Simulation summary

When EuFeTeO$_{6}$ (space group P-31c, trigonal) is calculated with HSE06, the largest absolute integrated magnetization in any Eu atomic sphere is 5.92 μB and the largest absolute integrated magnetization in any Fe atomic sphere is 4.05 μB.